YBeSiO4(OH) (P21/c) was studied in r2SCAN, where its ΔE_f equals -3.01 eV per atom.
Within r2SCAN, the (11-20) surface of Ti4CoBe3 (R-3m) is found to have a work function φ of 4.13 eV.